First-principles data

At the DFT-PBEsol level, polar o-phase (Pca21) Hf0.5Zr0.5O2 containing uncompensated O vacancies at a site concentration of 3.12% ((001) thin film, in-plane biaxial strain -2%, one Hf16Zr16O62 quasirandom supercell, homogeneous ferroelectric switching with the path passing through the tetragonal polymorph) (remark: not checked against measurements) shows a switching barrier Eb of 61.1 meV per formula unit, an energy of the polarization-reversed state with respect to the starting state, for a fixed dopant arrangement of 0.7 meV per formula unit and a ½ΔP on switching, c-axis component of 62.0 μC/cm2.
According to DFT (LDA), polar o-ZrO2 co-doped with cation-site La (3.12%) and anion-site Cl (1.56%) (zero external stress, single Zr31LaO63Cl SQS cell, concerted ferroelectric switching by O migration across the cation layers via Pbcm) (remark: not checked against measurements) has a switching barrier Eb of 129.0 meV per formula unit, an energy of the polarization-reversed state with respect to the starting state, for a fixed dopant arrangement of 17.2 meV per formula unit and a ½ΔP on switching, c-axis component of 63.6 μC/cm2.
According to HSE06 on r2SCAN+rVV10 geometries, polar orthorhombic (Pca21) ZrO2 with La on 3.12% of the cation sites and H on 1.56% of the anion sites (stress-free, one quasi-random Zr31LaO63H cell, uniform polarization reversal through the tetragonal structure) (remark: not checked against measurements) has a switching barrier Eb of 42.4 meV per formula unit.
At the DFT (LDA) level, polar o-ZrO2 co-doped with cation-site Y (6.25%) and anion-site H (3.12%) (zero external stress, single Zr30Y2O62H2 SQS cell, concerted ferroelectric switching by O migration across the cation layers via Pbcm) (remark: not checked against measurements) shows a switching barrier Eb of 127.6 meV per formula unit, an energy of the polarization-reversed state with respect to the starting state, for a fixed dopant arrangement of -0.1 meV per formula unit and a ½ΔP on switching, c-axis component of 65.5 μC/cm2.
At the DFT-r2SCAN level, wurtzite-type Al0.67Sc0.33N with zinc substituted on 8.33% and silicon on 8.33% of the cation sites (fully relaxed, one Al24Sc16Si4Zn4N48 SQS, lowest unconstrained polarization switching pathway found for 48 f.u.) (remark: not checked against measurements) shows a switching barrier Eb of 60.5 meV per formula unit.
At the r2SCAN+rVV10 level, polar orthorhombic (Pca21) Hf0.5Zr0.5O2 with Ti on 12.5% of the cation sites ((001) film at -2% biaxial strain, one quasi-random Hf14Zr14Ti4O64 cell, uniform polarization reversal with oxygen crossing the cation planes, through Pbcm) (remark: not checked against measurements) shows a switching barrier Eb of 102.8 meV per formula unit, an energy of the polarization-reversed state with respect to the starting state, for a fixed dopant arrangement of 0.5 meV per formula unit and a ½ΔP on switching, c-axis component of 65.3 μC/cm2.
At the r2SCAN+rVV10 level, polar o-ZrO2 co-doped with cation-site Nb (6.25%) and anion-site N (3.12%) (stress-free boundary conditions, one quasirandom Zr30Nb2O62N2 simulation cell, whole-cell polarization switching that swaps polar and spacer layers) (remark: not checked against measurements; the band's highest image may be no saddle; another path to the same state is lower) shows a switching barrier Eb of 95.2 meV per formula unit.
According to r2SCAN+rVV10, Sr/Ta co-substituted Pca2₁ ZrO2 (Sr on 6.25% of cation sites, Ta on 12.5% of cation sites) (zero external stress, single Zr26Ta4Sr2O64 SQS cell, concerted ferroelectric switching by O migration across the cation layers via Pbcm) (remark: not checked against measurements) has a switching barrier Eb of 133.3 meV per formula unit, an energy of the polarization-reversed state with respect to the starting state, for a fixed dopant arrangement of 2.1 meV per formula unit and a ½ΔP on switching, c-axis component of 73.2 μC/cm2.
At the HSE06 on r2SCAN+rVV10 geometries level, Pca2₁ ZrO2 with 6.25% In on cation sites, compensated by vacancies on 1.56% of O sites ((111) thin film, in-plane biaxial strain -2%, one Zr30In2O63 quasirandom supercell, homogeneous ferroelectric switching with the path passing through the tetragonal polymorph) (remark: not checked against measurements) shows a switching barrier Eb of 21.6 meV per formula unit.
At the r2SCAN+rVV10 level, Pca2₁ ZrO2 with 6.25% La on cation sites, compensated by vacancies on 1.56% of O sites ((111) thin film, in-plane biaxial strain 0%, one Zr30La2O63 quasirandom supercell, homogeneous ferroelectric switching along the Pbcm path in which O²⁻ penetrates the cation planes) (remark: not checked against measurements) shows a switching barrier Eb of 124.5 meV per formula unit, an energy of the polarization-reversed state with respect to the starting state, for a fixed dopant arrangement of 5.2 meV per formula unit, a ½ΔP on switching, c-axis component of 65.3 μC/cm2 and a spontaneous polarization Ps perpendicular to the film plane of 38.0 μC/cm2.
At the r2SCAN+rVV10 level, wurtzite GaN with Zn on 16.7% of the cation sites and Ti on 16.7% of the cation sites ((0001) film at 0% biaxial strain, one quasi-random Ga32Zn8Ti8N48 cell, uniform polarization reversal through the layered hexagonal structure) (remark: not checked against measurements) shows a switching barrier Eb of 409.2 meV per formula unit, an energy of the polarization-reversed state with respect to the starting state, for a fixed dopant arrangement of -0.3 meV per formula unit and a ½ΔP on switching, c-axis component of 130.1 μC/cm2.
At the DFT-r2SCAN level, wurtzite-type GaN with strontium substituted on 12.5% and tin on 12.5% of the cation sites (zero stress, one Ga36Sr6Sn6N48 SQS supercell, coherent switching path through the planar layered-hexagonal structure) (remark: not checked against measurements) shows a switching barrier Eb of 389.0 meV per formula unit, an energy of the polarization-reversed state with respect to the starting state, for a fixed dopant arrangement of -5.8 meV per formula unit and a ½ΔP on switching, c-axis component of 120.1 μC/cm2.
According to r2SCAN+rVV10, o-Hf0.5Zr0.5O2 (Pca2₁, polar) ((101) thin film, in-plane biaxial strain +3%, one Hf16Zr16O64 quasirandom supercell, homogeneous ferroelectric switching along the Pbcm path in which O²⁻ penetrates the cation planes) (remark: not checked against measurements) has a switching barrier Eb of 195.2 meV per formula unit, a ½ΔP on switching, c-axis component of 74.1 μC/cm2 and a spontaneous polarization Ps perpendicular to the film plane of 52.0 μC/cm2.
According to DFT-r2SCAN, Mg/Ta co-substituted Pca2₁ Hf0.5Zr0.5O2 (Mg on 6.25% of cation sites, Ta on 12.5% of cation sites) (zero external stress, single Hf13Zr13Ta4Mg2O64 SQS cell, concerted ferroelectric switching by O migration across the cation layers via Pbcm) (remark: not checked against measurements) has a switching barrier Eb of 165.1 meV per formula unit, an energy of the polarization-reversed state with respect to the starting state, for a fixed dopant arrangement of 3.9 meV per formula unit and a ½ΔP on switching, c-axis component of 71.3 μC/cm2.
At the HSE06 on r2SCAN+rVV10 geometries level, Pca2₁ HfO2 with 12.5% Sc on cation sites, compensated by vacancies on 3.12% of O sites (+2% biaxially strained (111) film, disorder represented by a single Hf28Sc4O62 SQS, concerted polarization flip, polar and spacer layers exchanging roles) (remark: not checked against measurements) shows a switching barrier Eb of 47.4 meV per formula unit.
According to DFT (LDA), Ba/Nb co-substituted Pca2₁ HfO2 (Ba on 6.25% of cation sites, Nb on 12.5% of cation sites) (fully relaxed, one Hf26Nb4Ba2O64 SQS, lowest unconstrained polarization switching pathway found for 32 f.u.) (remark: not checked against measurements; the saddle is unconfirmed) has a switching barrier Eb of 23.6 meV per formula unit.